## rhombohedral Ba₃BiN (barium bismuth nitride) (R-3m), temperature: 300
Boltzmann equation in r²SCAN+rVV10 results
mean relative phonon linewidth at 300 K (BTE, r2SCAN): 9.08 %

## rhombohedral MnPt₃O₈ (manganese platinum oxide) (R-3m), temperature: 300
Boltzmann equation in r²SCAN results
mean relative phonon linewidth at 300 K (BTE, r2SCAN): 0.25 %
coherence fraction κ_C/(κ_P + κ_C) at 300 K from r2SCAN BTE calculations: 0.46 %